Within DFT (LDA), ZrMoPt4 in Pmmm is found to have a DOS within ~0.2 eV of EF of 0.632 states/eV per atom. Within DFT-r2SCAN, tetragonal Rh₅Cd in P4/mmm, #123 (under uniaxial strain of +1.2% in the [110] direction) is found to have a DOS within ~0.2 eV of EF of 1.280 states/eV per atom, an energy difference ΔE with respect to the unstrained lattice of 1.634 meV atom⁻¹ and a σ (uniaxial, tension positive) of 2.916 GPa. hexagonal TiRhGe in P6₃/mmc, #194 was studied in DFT-HSE06, where its DOS within ~0.2 eV of EF equals 0.392 states/eV per atom, its modulus of rigidity (Hill average) equals 65.90 GPa, its Hill-averaged Young's modulus equals 177.8 GPa, its single-crystal elastic constant C11 equals 345.4 GPa, its single-crystal elastic constant C12 equals 162.0 GPa and its single-crystal elastic constant C13 equals 124.9 GPa. LiRbKAs in F-43m was studied in AM05, where its DOS within ~0.2 eV of EF equals 0.884 states/eV per atom and its mean Fermi speed equals 0.865 10⁵ m/s. tetragonal TaPb₂CGe₂ in I4̄m2, #119 was studied in DFT-PBEsol, where its DOS within ~0.2 eV of EF equals 0.505 states/eV per atom. In7Sn2 in P-31m (-0.8% biaxial strain in the (11-20) plane) was studied in r2SCAN+SOC (remark: doubtful), where its DOS within ~0.2 eV of EF equals 0.442 states/eV per atom. orthorhombic Ni₂Te in Cmcm, #63 (+1.5% (010) biaxial strain) was studied in rVV10, where its DOS within ~0.2 eV of EF equals 1.244 states/eV per atom, its energy difference ΔE with respect to the unstrained lattice equals 2.098 meV atom⁻¹ and its average in-plane stress (σxx + σyy)/2 (tensile > 0) equals 1.101 GPa. orthorhombic BaCu₄Sb₂ in Cmmm, #65 was studied in WC, where its DOS within ~0.2 eV of EF equals 0.388 states/eV per atom. tetragonal TiAu₂ in I4/mmm, #139 was studied in DFT-HSE06, where its DOS within ~0.2 eV of EF equals 0.313 states/eV per atom, its electron spin polarization in an energy window around EF equals 31.89 % and its maximum local spin moment equals 0.732 μB. Within r2SCAN+SOC, hexagonal SnCo₃Ge₂ in P6/mmm, #191 is found to have a DOS within ~0.2 eV of EF of 0.335 states/eV per atom. Within DFT-HSE06, CuAl2Se4 in I-42m is found to have a DOS within ~0.2 eV of EF of 0.404 states/eV per atom. WNi4 in I4/m was studied in vdW-DF-C09, where its DOS within ~0.2 eV of EF equals 0.921 states/eV per atom. Within DFT-PBEsol, Nb in Fddd (at 6 GPa) is found to have a DOS within ~0.2 eV of EF of 1.063 states/eV per atom and a mean Fermi speed of 5.854 10⁵ m/s. Within DFT-PBEsol, CaRhNiSn2 in I-4m2 is found to have a DOS within ~0.2 eV of EF of 0.695 states/eV per atom, a modulus of rigidity (Hill average) of 16.70 GPa, a Hill-averaged Young's modulus of 46.86 GPa, a single-crystal elastic constant C11 of 93.66 GPa, a single-crystal elastic constant C12 of 59.10 GPa and a single-crystal elastic constant C13 of 84.82 GPa. trigonal TiV₃Mo₂C₃ in P3m1, #156 was studied in DFT-PBEsol, where its DOS within ~0.2 eV of EF equals 0.605 states/eV per atom. Within HLE17, MnFe2Al3 in P4/mmm (at 12 GPa) is found to have a DOS within ~0.2 eV of EF of 1.064 states/eV per atom, an electron spin polarization in an energy window around EF of -55.22 % and a maximum local spin moment of 3.068 μB. Within rev-vdW-DF2, tetragonal ZrAgGa₂ in P4/mmm, #123 (at a pressure of 3 GPa) is found to have a DOS within ~0.2 eV of EF of 0.357 states/eV per atom and a mean Fermi speed of 6.273 10⁵ m/s. Within rSCAN, SrNiGe in P4/nmm is found to have a DOS within ~0.2 eV of EF of 0.763 states/eV per atom. Within DFT-r2SCAN, tetragonal Sr₂PdLiN in P4/mmm, #123 is found to have a DOS within ~0.2 eV of EF of 0.093 states/eV per atom. Within DFT-PBEsol, tetragonal Ta₂Ni in I4/mmm, #139 is found to have a DOS within ~0.2 eV of EF of 0.932 states/eV per atom and a mean Fermi speed of 3.894 10⁵ m/s. Within DFT-r2SCAN, hexagonal BaPd₂ in P6/mmm, #191 is found to have a DOS within ~0.2 eV of EF of 0.230 states/eV per atom, a mean Fermi speed of 4.265 10⁵ m/s, a modulus of rigidity (Hill average) of 21.70 GPa, a Hill-averaged Young's modulus of 58.13 GPa, a single-crystal elastic constant C11 of 114.3 GPa and a single-crystal elastic constant C12 of 70.01 GPa. Within DFT-r2SCAN, trigonal HfPbS₃Te in P3m1, #156 is found to have a DOS within ~0.2 eV of EF of 0.375 states/eV per atom. rhombohedral Y₂SiSe in R3̄m, #166 (with the lattice vectors of Sc₂SiSe) was studied in r2SCAN+D3(BJ)-ATM, where its DOS within ~0.2 eV of EF equals 0.229 states/eV per atom and its mean Fermi speed equals 5.273 10⁵ m/s. orthorhombic Ti₃NbN₄ in Pmm2, #25 was studied in GAM, where its DOS within ~0.2 eV of EF equals 0.474 states/eV per atom, its electron spin polarization in an energy window around EF equals 30.55 % and its maximum local spin moment equals 0.630 μB. Within DFT-PBEsol, rutile ruthenium(IV) oxide (-2.25% (001) biaxial strain) is found to have a DOS within ~0.2 eV of EF of 0.548 states/eV per atom, an energy difference ΔE with respect to the unstrained lattice of 14.87 meV atom⁻¹ and an average in-plane stress (σxx + σyy)/2 (tensile > 0) of -10.58 GPa. Within DFT-r2SCAN, InGeTe2 in R-3m (+3% biaxial strain in the (0001) plane) is found to have a DOS within ~0.2 eV of EF of 0.421 states/eV per atom, a mean Fermi speed of 7.572 10⁵ m/s, a Drude ħω_p (rms average over x, y and z) of 5.225 eV, a Drude plasma frequency for light polarized in the basal plane of 5.056 eV, an unscreened plasma frequency along c of 5.548 eV and a ρ × λ (directional average) of 15.64 10⁻¹⁶ Ω m². rhombohedral CaIrGaZn in R3m, #160 was studied in DFT-HSE06, where its DOS within ~0.2 eV of EF equals 0.463 states/eV per atom and its mean Fermi speed equals 5.537 10⁵ m/s. rhombohedral SnGe₅C₂ in R3m, #160 (-1.5% (0001) biaxial strain) was studied in DFT-PBEsol, where its DOS within ~0.2 eV of EF equals 0.109 states/eV per atom, its energy difference ΔE with respect to the unstrained lattice equals 4.737 meV atom⁻¹ and its average in-plane stress (σxx + σyy)/2 (tensile > 0) equals -2.813 GPa. Ti4GaC2As in P-6m2 was studied in LAK, where its DOS within ~0.2 eV of EF equals 0.504 states/eV per atom. YPd4Ag in F-43m was studied in DFT-r2SCAN, where its DOS within ~0.2 eV of EF equals 0.759 states/eV per atom, its Drude ħω_p (rms average over x, y and z) equals 4.480 eV and its ρ × λ (directional average) equals 11.78 10⁻¹⁶ Ω m². cubic VOs in Pm3̄m, #221 was studied in DFT-r2SCAN, where its DOS within ~0.2 eV of EF equals 1.277 states/eV per atom and its mean Fermi speed equals 3.898 10⁵ m/s. Within WC, monoclinic MoNbRuCu in P2/m, #10 (with the lattice vectors of TaNbRuCu) is found to have a DOS within ~0.2 eV of EF of 0.844 states/eV per atom, a mean Fermi speed of 3.979 10⁵ m/s, a Drude ħω_p (rms average over x, y and z) of 5.528 eV and a ρ × λ (directional average) of 8.072 10⁻¹⁶ Ω m².